Calculated properties

| Compound | Symmetry | System | Method | Result |
|---|---|---|---|---|
| YIr2In7 intermetallic | #139 | (116) surface plane | r2SCAN+rVV10 | surface energy γ 1.2 J/m^2 |
| Sc3SbTe2 | #12 | - | r2SCAN+rVV10 | rigidity modulus 38 GPa; Young's modulus of elasticity 97 GPa |